Relaxed structures from a DFT study of these cases:
- an N dangling bond (backed by two Si and one Ga) with added F near the interface of Si3N4 on the polar faces of GaN
- an N dangling bond (backed by two Si and one Ga) near the interface of Si3N4 on the polar faces of GaN

They can include metastable forms and reference structures, such as a clean host or a free molecule. Learned potentials proposed many of the starting structures, and made any amorphous part.

A periodic cell (FGa75H21N146Si50, charge +1), relaxed in r2SCAN:
293
Lattice="11.4786 0 0 -0.4415 11.4701 0 -0.2932 -0.2245 23.9293" pbc="T T T"
H 7.382 10.206 0.019
N 10.165 1.238 0.427
N 9.17 4.413 0.688
N 6.128 4.969 0.744
N 0.019 6.619 0.661
N 1.687 0.427 0.835
N 6.991 1.961 0.77
N 3.841 2.696 0.838
N 0.761 3.588 0.841
N 10.539 9.629 0.805
N 4.302 11.081 0.797
N 3.051 5.781 0.861
N 5.267 8.076 0.902
N 2.164 8.852 0.892
N 8.298 7.356 0.958
N 7.434 10.393 1.008
Ga 8.733 2.505 1.247
Ga 0.41 1.689 1.347
Ga 9.246 10.979 1.335
Ga 6.555 0.267 1.438
Ga 5.695 3.162 1.411
Ga 4.75 6.254 1.416
Ga 1.788 7.025 1.435
Ga 10.122 7.844 1.407
Ga 0.839 10.184 1.416
Ga 3.361 0.895 1.483
Ga 2.583 4.089 1.473
Ga 10.933 4.863 1.462
Ga 7.835 5.557 1.473
Ga 3.916 9.321 1.521
Ga 6.995 8.612 1.587
N 0.358 1.741 3.327
N 8.794 2.502 3.26
N 10.101 7.848 3.348
N 9.224 10.94 3.305
N 6.538 0.19 3.385
N 3.474 0.941 3.415
N 5.655 3.254 3.362
N 2.573 3.998 3.409
N 10.961 4.823 3.369
N 7.87 5.545 3.387
N 4.815 6.31 3.382
N 1.696 7.082 3.394
N 3.912 9.359 3.428
N 0.813 10.124 3.38
N 7 8.611 3.48
Ga 1.677 0.451 4.002
Ga 10.094 1.24 3.993
Ga 7.013 1.989 3.96
Ga 3.903 2.73 4.033
Ga 0.804 3.503 4.008
Ga 9.203 4.26 3.995
Ga 6.099 5.023 4.026
Ga 3.03 5.797 4.005
Ga -0.056 6.595 4.041
Ga 8.345 7.329 4.037
Ga 2.121 8.863 4.043
Ga 10.53 9.65 3.999
Ga 7.459 10.427 4.016
Ga 5.228 8.075 4.072
Ga 4.351 11.153 4.061
N 7.007 1.98 5.925
N 9.211 4.268 5.939
N 10.528 9.646 5.949
N 1.687 0.454 5.965
N 10.094 1.222 5.953
N 3.903 2.737 5.977
N 0.81 3.504 5.957
N 6.113 5.026 5.961
N 3.024 5.797 5.959
N -0.068 6.577 5.978
N 8.341 7.339 5.969
N 5.225 8.088 5.998
N 2.13 8.873 5.982
N 7.454 10.412 5.96
N 4.346 11.155 5.999
Ga 6.56 0.204 6.603
Ga 3.447 0.959 6.622
Ga 0.379 1.726 6.629
Ga 8.761 2.486 6.588
Ga 5.675 3.237 6.592
Ga 2.578 4.015 6.605
Ga 10.978 4.78 6.595
Ga 7.881 5.546 6.568
Ga 4.786 6.293 6.607
Ga 1.713 7.081 6.599
Ga 10.101 7.875 6.61
Ga 7.003 8.622 6.581
Ga 3.896 9.367 6.618
Ga 0.809 10.149 6.631
Ga 9.215 10.91 6.614
N 8.758 2.489 8.537
N 5.669 3.231 8.539
N 10.991 4.782 8.543
N 7.878 5.56 8.5
N 4.791 6.283 8.548
N 1.718 7.084 8.536
N 6.997 8.624 8.52
N 6.546 0.189 8.559
N 3.446 0.959 8.573
N 0.39 1.718 8.597
N 2.578 4.01 8.558
N 10.108 7.901 8.554
N 3.893 9.352 8.553
N 0.818 10.145 8.597
N 9.213 10.904 8.57
Ga 9.202 4.294 9.123
Ga -0.054 6.595 9.132
Ga 8.332 7.349 9.117
Ga 5.236 8.078 9.138
Ga 10.086 1.221 9.191
Ga 6.992 1.971 9.186
Ga 3.901 2.741 9.207
Ga 0.833 3.504 9.235
Ga 6.129 5.01 9.155
Ga 3.014 5.795 9.19
Ga 2.135 8.854 9.221
Ga 7.442 10.393 9.186
Ga 4.318 11.136 9.175
Ga 1.71 0.437 9.286
Ga 10.546 9.677 9.281
N 9.192 4.333 11.045
N -0.061 6.628 11.049
N 8.341 7.371 11.03
N 10.064 1.233 11.129
N 6.141 4.979 11.103
N 3.007 5.796 11.131
N 5.25 8.044 11.071
N 4.276 11.087 11.11
N 6.991 1.95 11.153
N 3.903 2.745 11.158
N 0.826 3.514 11.23
N 2.148 8.825 11.177
N 7.427 10.389 11.153
N 1.725 0.422 11.273
N 10.557 9.74 11.311
Ga 10.959 4.856 11.628
Ga 6.474 0.147 11.714
Ga 8.772 2.553 11.679
Ga 7.868 5.62 11.708
Ga 4.797 6.25 11.689
Ga 10.089 7.894 11.71
Ga 7 8.583 11.698
Ga 3.935 9.275 11.743
Ga 0.349 1.7 11.845
Ga 5.671 3.213 11.767
Ga 1.677 7.04 11.799
Ga 3.499 0.961 11.855
Ga 2.607 4.04 11.886
Ga 9.126 10.991 11.855
Ga 0.932 10.094 12.005
H 0.196 1.483 13.38
N 6.079 -0.031 13.544
H 3.82 1.142 13.45
N 8.944 2.932 13.53
N 10.787 5.184 13.558
N 8.081 5.772 13.631
N 5.012 6.104 13.584
N 9.994 7.82 13.606
N 6.993 8.284 13.593
N 1.399 7.108 13.723
N 4.07 8.668 13.731
N 2.966 4.236 13.75
N 9.005 -0.026 13.925
N 5.581 3.134 13.851
H -0.015 4.522 13.968
N 1.587 9.791 13.955
H 6.553 3.369 14.082
Si 9.145 4.555 14.051
Si 8.407 7.416 14.142
H 4.262 9.609 14.11
Si -0.23 6.823 14.216
Si 5.507 7.605 14.184
Si 4.559 4.644 14.319
H 0.418 2.614 14.392
Si 2.399 8.307 14.46
H 9.3 10.94 14.464
Si 5.555 1.315 14.551
Si 6.936 11.167 14.611
Si 8.813 1.693 14.685
N 0.547 3.345 15.101
Si 2.182 3.841 15.196
N 7.232 1.368 15.257
Si 0.926 10.561 15.257
N 1.524 0.774 15.501
N 9.194 4.285 15.719
N 10.694 10.588 15.686
N 3.384 2.727 15.832
N 4.628 0.439 15.915
N 10.086 1.789 15.879
N 5.723 7.645 15.9
N 8.487 7.867 15.86
N 6.577 10.182 15.937
N 4.694 4.856 16.049
N -0.449 6.726 15.955
Si 10.61 3.408 16.118
N 2.835 7.995 16.142
Si -0.107 0.763 16.247
Si 3.008 1.176 16.287
H 9.063 5.095 16.306
N 1.945 5.176 16.294
Si 7.055 8.603 16.43
Si 9.829 7.58 16.889
Si 4.397 7.921 16.88
N 1.329 9.998 16.909
Si 5.237 10.852 16.916
H 6.397 2.087 17.042
Si 4.528 3.385 16.955
Si 0.483 5.655 16.993
Si 3.416 5.436 17.134
Si -0.319 10.174 17.307
N 4.247 9.541 17.546
N 11.043 4.183 17.569
Si 2.505 9.076 17.631
N 5.674 2.397 17.697
H 6.813 6.222 17.791
N 2.503 1.43 17.913
F 1.049 6.837 17.946
N -0.127 0.306 17.984
N 10.396 8.86 17.974
N 9.443 6.472 18.131
N 4.067 6.698 18.087
N 7.134 8.811 18.145
N 6.783 0.147 18.176
N 3.491 4.075 18.186
H 1.874 0.734 18.284
H 8.691 1.975 18.387
Si 7.908 6.019 18.748
Si 2.685 2.801 18.914
Si 9.858 3.833 18.879
Si 7.357 10.419 18.854
N 9.516 2.145 18.962
Si 5.828 1.328 19.133
N 8.168 4.378 19.12
Si 10.338 0.704 19.362
N 2.04 8.846 19.363
N 8.971 10.686 19.457
Si 10.388 6.478 19.569
Si 10.1 9.313 19.636
N 0.292 5.568 19.735
Si 6.587 8.172 19.698
Si 4.376 6.333 19.796
N 4.901 -0.142 19.942
N 3.951 2.256 19.965
N 1.486 3.216 20.088
N 10.451 4.84 20.128
N 5.442 4.905 20.162
N 7.556 6.884 20.241
N 4.973 7.959 20.215
N 6.646 9.809 20.303
N 6.415 2.456 20.386
Si 7.101 4.032 20.385
N 9.949 7.836 20.448
Si 1.592 10.177 20.42
N 2.121 0.407 20.498
N 2.805 6.19 20.62
N -0.096 9.999 20.562
Si 3.764 0.767 20.741
Si 4.919 3.362 20.744
Si 1.475 4.915 20.743
Si 4.795 9.728 20.715
Si 2.205 7.82 20.916
Si 1.12 1.725 21.045
N 10.966 1.059 21.058
H -0.45 10.827 21.058
Si 8.688 7.42 21.546
N 2.952 9.535 21.573
Si 7.222 10.145 21.912
N 0.827 7.606 22.047
H 0.283 8.468 21.987
N 8.338 0.326 22.137
N 7.386 4.335 22.13
N 0.772 4.926 22.345
N 8.138 8.793 22.349
N 3.997 0.853 22.437
N 4.502 3.581 22.392
N 9.563 6.108 22.45
N 5.438 10.109 22.35
H 7.544 0.894 22.46
Si 9.795 1.309 22.496
N 10.133 3.077 22.549
H 5.443 6.087 22.543
N 1.658 2.332 22.566
Si 8.979 4.432 22.844
Si -0.146 6.321 22.807
Si 5.786 4.703 22.925
Si 0.378 3.42 23.048
Si 4.032 10.787 23.008
Si 3.4 2.365 23.061
H 10.177 9.392 23.714
H 5.022 7.911 23.812
H 1.878 8.588 23.8
H 7.956 7.275 23.879

A periodic cell (FGa75H21N146Si50, net moment 1 μB), relaxed in r2SCAN:
293
Lattice="11.4786 0 0 -0.4415 11.4701 0 -0.2932 -0.2245 23.9293" pbc="T T T"
H 7.35 10.319 0.064
N 10.033 1.266 0.691
N 9.139 4.408 0.715
N 6.092 4.969 0.748
N -0.004 6.608 0.664
N 6.932 1.977 0.834
N 3.798 2.692 0.825
N 0.741 3.563 0.834
N 4.265 11.078 0.799
N 1.635 0.436 0.887
N 3.019 5.779 0.879
N 5.228 8.076 0.911
N 2.12 8.856 0.908
N 10.483 9.646 0.851
N 8.265 7.359 0.962
N 7.385 10.402 1.066
Ga 8.663 2.514 1.341
Ga 0.35 1.69 1.403
Ga 5.635 3.172 1.426
Ga 4.72 6.253 1.417
Ga 1.754 7.024 1.441
Ga 10.093 7.841 1.404
Ga 0.792 10.188 1.435
Ga 9.188 10.981 1.446
Ga 6.506 0.28 1.47
Ga 3.323 0.897 1.485
Ga 2.542 4.079 1.463
Ga 10.913 4.842 1.455
Ga 7.806 5.56 1.471
Ga 3.877 9.324 1.527
Ga 6.958 8.614 1.587
N 8.74 2.514 3.344
N 6.501 0.193 3.423
N 3.444 0.942 3.425
N 0.325 1.742 3.381
N 5.611 3.262 3.385
N 2.54 3.996 3.412
N 10.933 4.817 3.374
N 7.839 5.55 3.395
N 4.786 6.312 3.389
N 1.668 7.081 3.405
N 10.074 7.844 3.356
N 3.88 9.36 3.439
N 0.78 10.12 3.404
N 9.185 10.928 3.392
N 6.968 8.611 3.489
Ga 1.648 0.449 4.015
Ga 10.056 1.247 4.03
Ga 6.965 1.996 3.992
Ga 3.865 2.732 4.044
Ga 0.777 3.506 4.024
Ga 9.173 4.272 4.018
Ga 6.071 5.027 4.033
Ga 3.003 5.793 4.002
Ga -0.085 6.589 4.042
Ga 8.316 7.332 4.039
Ga 10.503 9.638 4.028
Ga 7.415 10.422 4.048
Ga 5.199 8.074 4.075
Ga 2.092 8.861 4.051
Ga 4.315 11.153 4.076
N 1.666 0.451 5.983
N 10.07 1.222 5.99
N 6.977 1.98 5.956
N 3.877 2.735 5.991
N 0.79 3.506 5.976
N 9.191 4.275 5.963
N 6.092 5.027 5.972
N 3.004 5.795 5.962
N -0.089 6.575 5.984
N 8.32 7.34 5.976
N 5.204 8.087 6.006
N 2.11 8.87 5.993
N 10.509 9.64 5.976
N 7.426 10.409 5.99
N 4.319 11.153 6.014
Ga 6.532 0.203 6.619
Ga 3.424 0.958 6.635
Ga 0.36 1.726 6.641
Ga 8.736 2.49 6.601
Ga 5.648 3.24 6.603
Ga 2.557 4.016 6.614
Ga 10.96 4.782 6.607
Ga 7.859 5.55 6.577
Ga 4.765 6.293 6.611
Ga 1.693 7.077 6.6
Ga 10.081 7.869 6.62
Ga 6.981 8.617 6.592
Ga 3.875 9.364 6.625
Ga 0.791 10.146 6.643
Ga 9.193 10.907 6.628
N 5.654 3.231 8.549
N 7.865 5.561 8.508
N 1.707 7.079 8.537
N 6.987 8.62 8.53
N 6.531 0.185 8.573
N 3.433 0.956 8.585
N 0.38 1.717 8.609
N 8.744 2.49 8.55
N 2.567 4.009 8.566
N 10.981 4.781 8.554
N 4.78 6.282 8.552
N 10.097 7.896 8.565
N 3.883 9.349 8.559
N 0.808 10.141 8.608
N 9.201 10.9 8.583
Ga 9.191 4.297 9.126
Ga -0.062 6.592 9.138
Ga 8.322 7.346 9.127
Ga 5.226 8.077 9.143
Ga 10.075 1.219 9.195
Ga 6.977 1.969 9.189
Ga 3.888 2.739 9.216
Ga 0.823 3.503 9.243
Ga 6.118 5.01 9.161
Ga 3.005 5.793 9.193
Ga 2.127 8.848 9.223
Ga 7.43 10.39 9.194
Ga 4.305 11.132 9.186
Ga 1.698 0.434 9.295
Ga 10.536 9.673 9.29
N 9.191 4.337 11.045
N 8.342 7.367 11.038
N 10.059 1.231 11.13
N 6.142 4.976 11.107
N 3.01 5.794 11.132
N -0.059 6.624 11.054
N 5.253 8.044 11.073
N 4.271 11.083 11.12
N 6.986 1.946 11.15
N 3.899 2.74 11.162
N 0.827 3.512 11.236
N 2.152 8.815 11.172
N 7.424 10.387 11.156
N 1.719 0.417 11.277
N 10.556 9.736 11.316
Ga 10.959 4.853 11.632
Ga 6.471 0.145 11.717
Ga 8.766 2.555 11.667
Ga 7.867 5.617 11.719
Ga 4.8 6.253 11.688
Ga 10.091 7.89 11.716
Ga 7.004 8.582 11.703
Ga 0.345 1.697 11.845
Ga 5.668 3.207 11.766
Ga 1.679 7.035 11.801
Ga 3.936 9.271 11.75
Ga 3.492 0.956 11.87
Ga 2.612 4.039 11.89
Ga 9.123 10.988 11.861
Ga 0.939 10.084 12.003
H 3.793 1.13 13.449
H 0.184 1.497 13.379
N 6.092 -0.023 13.55
N 8.93 2.939 13.51
N 10.798 5.174 13.56
N 8.095 5.771 13.64
N 5.041 6.111 13.573
N 10.012 7.809 13.609
N 7.018 8.288 13.596
N 2.996 4.249 13.745
N 1.417 7.091 13.724
N 4.099 8.658 13.729
N 5.608 3.131 13.843
N 9.018 -0.037 13.902
N 1.645 9.77 13.918
H 0 4.514 13.967
H 6.586 3.366 14.053
Si 9.155 4.548 14.055
H 4.277 9.599 14.113
Si -0.212 6.813 14.221
Si 8.427 7.415 14.152
Si 5.534 7.606 14.19
Si 4.593 4.651 14.306
H 0.468 2.631 14.378
H 9.325 10.935 14.436
Si 2.429 8.285 14.456
Si 5.595 1.322 14.569
Si 6.956 11.159 14.609
Si 8.837 1.689 14.653
N 0.596 3.351 15.097
Si 2.227 3.851 15.199
Si 0.988 10.547 15.213
N 7.269 1.364 15.253
N 1.588 0.763 15.437
N 10.748 10.566 15.575
N 9.219 4.265 15.72
N 10.143 1.786 15.784
N 3.444 2.735 15.809
N 4.664 0.448 15.918
N 5.746 7.651 15.902
N 8.508 7.862 15.866
N 6.602 10.182 15.938
N 4.744 4.874 16.024
N -0.422 6.717 15.955
Si -0.063 0.745 16.139
Si 10.649 3.397 16.111
N 2.862 7.98 16.136
Si 3.041 1.188 16.264
H 9.099 5.079 16.305
N 1.991 5.173 16.308
Si 7.079 8.606 16.443
Si 4.607 3.396 16.922
Si 9.857 7.576 16.893
Si 4.419 7.928 16.884
N 1.349 9.982 16.866
Si 5.263 10.856 16.927
H 6.484 2.096 17.028
Si 0.52 5.651 16.997
Si 3.473 5.438 17.129
Si -0.313 10.171 17.227
N 4.256 9.548 17.534
N 11.079 4.191 17.553
Si 2.514 9.078 17.629
N 5.76 2.425 17.67
N -0.109 0.306 17.838
H 6.846 6.234 17.79
N 2.504 1.466 17.873
F 1.072 6.841 17.946
N 10.415 8.875 17.943
N 9.473 6.472 18.137
N 4.102 6.702 18.091
N 6.786 0.15 18.177
H 1.848 0.79 18.238
H 8.637 2.02 18.177
N 3.593 4.075 18.159
N 7.146 8.824 18.152
N 9.477 2.161 18.73
Si 9.86 3.828 18.842
Si 7.934 6.031 18.754
Si 2.784 2.812 18.885
Si 7.386 10.442 18.865
Si 5.84 1.36 19.13
N 8.185 4.398 19.135
Si 10.377 0.782 19.201
N 2.052 8.855 19.36
N 9.007 10.732 19.378
Si 10.415 6.471 19.584
Si 10.121 9.353 19.615
N 0.318 5.553 19.738
Si 6.622 8.183 19.705
Si 4.399 6.343 19.808
N 4.085 2.196 19.879
N 4.957 -0.183 19.961
N 1.671 3.279 20.089
N 10.478 4.813 20.108
N 5.458 4.904 20.178
N 7.581 6.888 20.243
N 5.006 7.962 20.217
N 6.7 9.809 20.329
N 2.195 0.413 20.449
N 6.473 2.458 20.4
Si 7.127 4.045 20.401
N 9.972 7.857 20.434
Si 1.596 10.197 20.406
N 2.829 6.217 20.635
N -0.094 10.055 20.55
Si 3.82 0.736 20.729
N 11.082 1.226 20.675
Si 4.956 3.345 20.743
Si 4.83 9.712 20.73
Si 1.524 4.925 20.753
Si 1.159 1.755 20.923
Si 2.214 7.842 20.931
H -0.43 10.969 20.915
Si 8.718 7.41 21.549
N 2.946 9.523 21.585
H 0.276 8.451 22.006
Si 7.238 10.109 21.963
N 0.827 7.592 22.053
N 8.335 0.261 22.244
H 7.55 0.919 22.17
N 7.377 4.339 22.151
N 0.771 4.885 22.343
N 4.017 0.843 22.431
N 4.486 3.559 22.377
N 9.576 6.072 22.435
N 8.145 8.748 22.388
N 5.436 10.062 22.377
N 1.645 2.293 22.518
H 5.411 6.076 22.548
N 10.111 2.995 22.61
Si 9.836 1.15 22.746
Si -0.143 6.286 22.802
Si 8.978 4.378 22.862
Si 5.766 4.693 22.925
Si 3.365 2.343 23.041
Si 0.35 3.353 23.022
Si 4.023 10.764 23.004
H 4.987 7.919 23.822
H 1.833 8.594 23.815
H 10.106 9.447 23.76
H 7.925 7.297 23.882

A periodic cell (FGa75H21N146Si50, net moment 1 μB), relaxed in r2SCAN:
293
Lattice="11.4786 0 0 -0.4415 11.4701 0 -0.2932 -0.2245 23.9293" pbc="T T T"
H 7.274 10.277 0.017
N 10.16 1.229 0.445
N 0.021 6.604 0.606
N 9.163 4.4 0.671
N 6.138 4.99 0.737
N 1.685 0.441 0.827
N 6.989 1.969 0.787
N 3.826 2.73 0.814
N 0.763 3.597 0.799
N 2.162 8.86 0.835
N 10.54 9.63 0.786
N 4.303 11.102 0.767
N 3.047 5.787 0.856
N 8.302 7.362 0.947
N 5.263 8.089 0.882
N 7.421 10.406 1.007
Ga 8.733 2.503 1.24
Ga 0.407 1.697 1.332
Ga 9.238 10.975 1.317
Ga 6.53 0.276 1.431
Ga 3.374 0.918 1.432
Ga 5.685 3.183 1.378
Ga 10.929 4.862 1.424
Ga 4.751 6.266 1.387
Ga 1.784 7.037 1.381
Ga 10.13 7.841 1.371
Ga 0.843 10.191 1.378
Ga 2.579 4.096 1.452
Ga 7.842 5.561 1.456
Ga 3.913 9.348 1.476
Ga 6.993 8.62 1.56
N 0.363 1.754 3.319
N 8.799 2.51 3.263
N 5.657 3.269 3.349
N 10.967 4.831 3.344
N 10.111 7.853 3.325
N 9.228 10.943 3.297
N 6.539 0.202 3.389
N 3.48 0.957 3.389
N 2.572 4.01 3.398
N 7.879 5.554 3.379
N 4.82 6.323 3.368
N 1.698 7.096 3.362
N 3.914 9.372 3.401
N 0.821 10.132 3.356
N 7.006 8.619 3.464
Ga 7.015 2.004 3.943
Ga 1.688 0.462 3.972
Ga 10.1 1.246 3.979
Ga 3.907 2.743 4.013
Ga 0.809 3.515 3.994
Ga 9.212 4.27 3.983
Ga 6.105 5.036 4.008
Ga 3.033 5.812 3.975
Ga -0.046 6.602 4.017
Ga 8.354 7.339 4.016
Ga 5.231 8.088 4.048
Ga 2.128 8.872 4.017
Ga 10.54 9.655 3.976
Ga 7.462 10.435 3.999
Ga 4.349 11.165 4.041
N 10.106 1.231 5.949
N 7.018 1.996 5.92
N 9.226 4.281 5.935
N 3.035 5.811 5.943
N 10.543 9.654 5.937
N 1.699 0.466 5.951
N 3.914 2.752 5.968
N 0.822 3.518 5.951
N 6.127 5.04 5.954
N -0.053 6.587 5.965
N 8.357 7.35 5.958
N 5.238 8.101 5.986
N 2.142 8.883 5.968
N 7.468 10.422 5.953
N 4.354 11.168 5.99
Ga 6.573 0.218 6.585
Ga 3.458 0.976 6.608
Ga 0.393 1.739 6.616
Ga 8.775 2.498 6.579
Ga 5.686 3.252 6.584
Ga 2.59 4.031 6.594
Ga 10.993 4.794 6.59
Ga 7.896 5.56 6.561
Ga 4.797 6.305 6.593
Ga 1.727 7.092 6.589
Ga 10.118 7.884 6.599
Ga 7.019 8.631 6.568
Ga 3.908 9.378 6.604
Ga 0.823 10.161 6.616
Ga 9.23 10.919 6.603
N 6.569 0.204 8.549
N 8.778 2.505 8.535
N 5.685 3.247 8.539
N 11.013 4.799 8.544
N 7.9 5.574 8.502
N 4.807 6.293 8.542
N 1.739 7.095 8.535
N 7.024 8.633 8.513
N 3.914 9.364 8.547
N 3.464 0.98 8.567
N 0.409 1.736 8.592
N 2.596 4.028 8.557
N 10.135 7.911 8.551
N 0.838 10.158 8.593
N 9.237 10.915 8.566
Ga 9.226 4.309 9.125
Ga -0.031 6.608 9.142
Ga 8.362 7.362 9.122
Ga 5.262 8.086 9.125
Ga 10.108 1.234 9.188
Ga 7.011 1.988 9.18
Ga 3.917 2.762 9.214
Ga 0.854 3.522 9.24
Ga 6.15 5.026 9.155
Ga 3.035 5.807 9.199
Ga 2.154 8.866 9.217
Ga 7.464 10.405 9.176
Ga 4.339 11.154 9.155
Ga 1.729 0.454 9.276
Ga 10.567 9.685 9.283
N 8.39 7.386 11.041
N 10.092 1.247 11.129
N 9.227 4.349 11.051
N 6.171 4.997 11.11
N -0.027 6.639 11.067
N 5.289 8.047 11.059
N 7.454 10.403 11.146
N 4.303 11.11 11.091
N 7.015 1.972 11.151
N 3.92 2.772 11.176
N 0.854 3.534 11.24
N 3.033 5.808 11.151
N 2.174 8.839 11.181
N 1.748 0.443 11.263
N 10.582 9.747 11.326
Ga 6.501 0.165 11.698
Ga 8.8 2.569 11.683
Ga 10.99 4.872 11.658
Ga 7.903 5.634 11.716
Ga 4.827 6.261 11.705
Ga 7.039 8.593 11.696
Ga 3.977 9.294 11.704
Ga 5.694 3.233 11.779
Ga 1.703 7.054 11.821
Ga 10.135 7.9 11.758
Ga 3.522 0.976 11.851
Ga 0.375 1.72 11.853
Ga 2.624 4.061 11.936
Ga 9.151 11.006 11.859
Ga 0.958 10.123 12.003
H 3.837 1.147 13.445
H 0.24 1.521 13.39
N 6.107 -0.012 13.526
N 8.979 2.942 13.532
N 10.84 5.185 13.6
N 8.125 5.78 13.633
N 5.033 6.114 13.609
N 7.045 8.285 13.588
N 10.063 7.8 13.664
N 4.136 8.713 13.672
N 2.949 4.295 13.823
N 1.45 7.142 13.771
N 9.037 -0.014 13.92
N 5.581 3.15 13.869
N 1.611 9.848 13.943
H 0.017 4.501 14.008
H 4.346 9.653 14.048
H 6.55 3.393 14.109
Si 9.181 4.561 14.07
Si 8.457 7.418 14.163
Si 5.552 7.619 14.182
Si -0.168 6.805 14.325
Si 4.559 4.665 14.371
Si 2.467 8.392 14.382
Si 5.578 1.324 14.544
H 0.476 2.624 14.486
H 9.327 10.953 14.471
Si 6.965 11.181 14.593
Si 8.844 1.708 14.693
N 7.254 1.376 15.247
N 0.565 3.372 15.18
Si 2.182 3.895 15.294
Si 0.927 10.55 15.289
N 1.526 0.764 15.528
N 9.194 4.282 15.732
N 10.69 10.587 15.702
N 4.651 0.438 15.892
N 10.104 1.795 15.893
N 3.361 2.72 15.857
N 5.778 7.642 15.892
N 8.525 7.875 15.871
N 6.597 10.182 15.904
N 3.003 8.169 16.038
N 4.693 4.83 16.107
N -0.421 6.664 16.083
Si 10.61 3.421 16.167
Si -0.102 0.756 16.287
Si 3.013 1.159 16.304
H 9.053 5.084 16.331
Si 7.095 8.614 16.429
N 1.942 5.216 16.463
Si 9.826 7.543 16.942
Si 4.468 7.912 16.897
N 1.32 9.962 16.921
Si 5.282 10.879 16.891
H 6.389 2.057 17.029
Si 4.508 3.334 16.997
Si 3.459 5.4 17.248
Si 0.5 5.654 17.292
Si -0.333 10.155 17.33
N 4.233 9.539 17.507
F 1.361 7.434 17.553
N 5.664 2.336 17.695
N 10.971 4.137 17.651
Si 2.308 8.839 17.677
H 6.742 6.264 17.769
N 2.592 1.372 17.948
N -0.14 0.288 18.006
N 10.414 8.824 18.006
N 6.859 0.13 18.149
N 9.368 6.408 18.129
N 4.076 6.741 18.088
N 7.145 8.822 18.134
N 3.484 4.006 18.23
H 2.117 0.601 18.393
H 8.661 1.834 18.373
Si 7.817 6.001 18.727
Si 2.579 2.771 18.949
Si 9.691 3.757 18.904
Si 7.421 10.401 18.862
N 9.427 2.06 19.008
N 8.022 4.333 19.021
Si 5.907 1.283 19.128
N 0.633 6.049 19.268
Si 10.34 0.659 19.407
Si 10.37 6.317 19.533
N 1.999 8.766 19.457
N 9.028 10.619 19.488
Si 6.591 8.213 19.708
Si 10.159 9.235 19.698
N 4.934 -0.017 19.904
N 1.102 3.013 19.867
Si 4.368 6.43 19.889
N 3.621 2.379 20.226
N 10.281 4.699 20.176
N 5.436 4.953 20.154
N 7.511 6.876 20.225
N 4.985 8.066 20.191
N 6.254 2.486 20.347
Si 1.717 7.182 20.331
N 6.68 9.852 20.299
Si 6.997 4.036 20.352
Si 0.516 4.545 20.42
N 9.932 7.71 20.395
N 2.102 0.314 20.503
N 2.931 6.118 20.615
Si 1.691 10.054 20.62
Si 4.774 3.453 20.732
N -0.056 9.877 20.706
Si 3.729 0.775 20.788
Si 4.799 9.798 20.778
Si 1.087 1.609 21.025
N 10.94 0.966 21.105
H -0.43 10.71 21.171
Si 8.668 7.384 21.517
H 0.214 8.31 21.741
N 3.151 9.909 21.668
N 0.724 7.431 21.835
Si 7.257 10.151 21.911
N 8.349 0.327 22.147
N 7.366 4.292 22.096
N 0.592 4.843 22.159
N 8.176 8.782 22.312
N 4.502 3.681 22.415
N 5.535 10.205 22.38
H 7.549 0.863 22.507
N 4.054 0.962 22.462
Si 9.787 1.273 22.502
N 1.645 2.337 22.495
N 10.098 3.022 22.544
N 9.494 6.074 22.453
H 5.547 6.151 22.552
Si -0.209 6.266 22.737
Si 8.947 4.394 22.809
Si 5.798 4.738 22.906
Si 4.047 10.856 22.944
Si 3.409 2.442 23.013
Si 0.353 3.379 23.002
H 1.908 8.599 23.741
H 10.175 9.389 23.694
H 5.011 7.918 23.791
H 7.965 7.271 23.865
